Simulation summary

Calculations on CaIrAu in #74 with BLYP yield an E_f of -0.63 eV atom⁻¹.
With LDA, we obtain for rutile-type ZrO2 (remark: doubtful: it includes the strain energy of another functional's geometry) an E_f of -3.78 eV atom⁻¹. When ZrO2 (phase not stated) is measured, the formation enthalpy is -1097 kJ/mol, or -3.79 eV/atom (298 K).
With r2SCAN, we obtain for W4BC in #13 an E_f of -0.07 eV atom⁻¹.
Calculations on CoCuAuAgSn4 in Cm with HSE06 (remark: doubtful: it includes the strain energy of another functional's geometry) yield an E_f of 0.00 eV atom⁻¹.
Calculations on Sc6MoO12 in #148 with MS1 yield an E_f of -3.38 eV atom⁻¹.
Calculations on In4GaP3As2 in Imm2 with PBEsol yield an E_f of -0.22 eV atom⁻¹.
With PBEsol, we obtain for MnCoPt2Ni2 in P2 an E_f of -0.07 eV atom⁻¹.
With PBEsol, we obtain for InGa4N2As3 in #160 an E_f of -0.02 eV atom⁻¹.
With r²SCAN+D3(BJ), we obtain for W2MoS4Te2 in #8 an E_f of -0.69 eV atom⁻¹.
Calculations on Hf4S2Se5Te in P3m1 with MS1 (remark: doubtful: it includes the strain energy of another functional's geometry) yield an E_f of -1.35 eV atom⁻¹.
Calculations on pyrite-type SiO2 in #205 with PBEsol yield an E_f of -2.47 eV atom⁻¹. Experiment gives SiO2 (α) a formation enthalpy of -910.7 kJ/mol (single crystal, 298.15 K, calorimetry).
With r²SCAN+rVV10, we obtain for TiTaFeCo in #216 an E_f of -0.23 eV atom⁻¹.